First-principles data

* AlBaHSi (P3m1): HSE06 with spin–orbit coupling Seebeck coefficient α at 600 K without doping -383 μV/K, Seebeck coefficient α at 900 K without doping -288 μV/K
* As2Te5 (C2/m): HSE06 with spin–orbit coupling intrinsic thermopower along the most conductive direction at room temperature 31 μV/K, intrinsic thermopower along the most conductive direction at 600 K -7 μV/K, intrinsic thermopower along the most conductive direction at 900 K -40 μV/K, Seebeck coefficient S of the undoped material at room temperature along the axis of second-highest conductivity 16 μV/K, Seebeck coefficient S of the undoped material at 600 K along the axis of second-highest conductivity 21 μV/K, Seebeck coefficient S of the undoped material at 900 K along the axis of second-highest conductivity 0 μV/K
* AlC2Ta3 MAX phase: HSE06 with spin–orbit coupling Seebeck coefficient α at room temperature without doping -19 μV/K, Seebeck coefficient α at 600 K without doping -17 μV/K, Seebeck coefficient α at 900 K without doping -17 μV/K
* Rb3Au7 (Cmmm): HSE06 with spin–orbit coupling Seebeck coefficient α at room temperature without doping -2 μV/K, Seebeck coefficient α at 600 K without doping -2 μV/K, Seebeck coefficient α at 900 K without doping -2 μV/K
* La2ZrS5 (Pnma): r2SCAN with spin–orbit coupling Seebeck coefficient α at 900 K without doping 51 μV/K
* AlSiP3 (Pnma): r2SCAN with spin–orbit coupling (remark: The undoped crystal's own electrons and holes change the coefficient by 10 μV/K or more up to 10¹⁸ per cm³ at 600 K and up to 10¹⁹ at 900 K, and the second set's often at heavier doping and lower temperature too. Those values hang on the gap, and on giving electrons and holes the same relaxation time. r2SCAN usually makes a gap too narrow. HSE06 gives these bands a gap of 0.87 eV) S_c (undoped, 300 K) 157 μV/K, S_c (undoped, 600 K) 144 μV/K, S_c (undoped, 900 K) 136 μV/K
* AgGaHg2S4 (I-42m): r2SCAN with spin–orbit coupling (remark: The undoped crystal's own electrons and holes change the coefficient by 10 μV/K or more up to 10¹⁸ per cm³ at 600 K and up to 10¹⁹ at 900 K, and the second set's often at heavier doping and lower temperature too. Those values, of which some even have their sign reversed, hang on the gap, and on giving electrons and holes the same relaxation time. r2SCAN usually makes a gap too narrow. HSE06 gives these bands a gap of 1.20 eV) intrinsic S_aa(300 K) -685 μV/K, intrinsic S_aa(600 K) -330 μV/K, intrinsic S_aa(900 K) -217 μV/K, S_c (undoped, 300 K) -671 μV/K, S_c (undoped, 600 K) -335 μV/K, S_c (undoped, 900 K) -224 μV/K
* In6Se7 (P21/m): r2SCAN with spin–orbit coupling (remark: The undoped crystal's own electrons and holes change the coefficient by 10 μV/K or more up to 10¹⁹ per cm³ at 300 K, up to 10¹⁹ at 600 K and up to 10²⁰ at 900 K, and the second set's often at heavier doping and lower temperature too. Those values, of which some even have their sign reversed, hang on the gap, and on giving electrons and holes the same relaxation time. r2SCAN usually makes a gap too narrow. HSE06 gives these bands a gap of 0.30 eV) Seebeck coefficient α at room temperature without doping -19 μV/K, Seebeck coefficient α at 600 K without doping -41 μV/K, Seebeck coefficient α at 900 K without doping -67 μV/K
* Ba2GeAs2 (P21/c): HSE06 with spin–orbit coupling intrinsic thermopower along the most conductive direction at 600 K -512 μV/K, intrinsic thermopower along the most conductive direction at 900 K -340 μV/K, Seebeck coefficient S of the undoped material at 600 K along the axis of second-highest conductivity -614 μV/K, Seebeck coefficient S of the undoped material at 900 K along the axis of second-highest conductivity -518 μV/K, undoped Seebeck coefficient along the third-best conducting direction at 600 K 660 μV/K, undoped Seebeck coefficient along the third-best conducting direction at 900 K 445 μV/K
* CuScOSe (P4/nmm): r2SCAN with spin–orbit coupling intrinsic S_aa(900 K) 392 μV/K, S_c (undoped, 900 K) -677 μV/K
* FePTa (Pnma): r2SCAN with spin–orbit coupling (remark: The undoped crystal's own electrons and holes change the coefficient by 10 μV/K or more up to 10²¹ per cm³ at 300 K, up to 10²¹ at 600 K and up to 10²¹ at 900 K, and the second set's often at heavier doping and lower temperature too. Those values, of which some even have their sign reversed, hang on the overlap, and on giving electrons and holes the same relaxation time. r2SCAN can close a real gap. HSE06 gives these bands no gap) intrinsic S_aa(300 K) 0 μV/K, intrinsic S_aa(600 K) -1 μV/K, intrinsic S_aa(900 K) -4 μV/K, Seebeck coefficient along b at zero doping and T = 300 K -13 μV/K, Seebeck coefficient along b at zero doping and T = 600 K -18 μV/K, Seebeck coefficient along b at zero doping and T = 900 K -16 μV/K
* AgGa4InTe8 (C2): r2SCAN with spin–orbit coupling (remark: The undoped crystal's own electrons and holes change the coefficient by 10 μV/K or more up to 10¹⁸ per cm³ at 600 K and up to 10¹⁹ at 900 K, and the second set's often at heavier doping and lower temperature too. Those values, of which some even have their sign reversed, hang on the gap, and on giving electrons and holes the same relaxation time. r2SCAN usually makes a gap too narrow. HSE06 gives these bands a gap of 0.75 eV) undoped Seebeck coefficient along the third-best conducting direction at room temperature -392 μV/K, undoped Seebeck coefficient along the third-best conducting direction at 600 K -216 μV/K, undoped Seebeck coefficient along the third-best conducting direction at 900 K -151 μV/K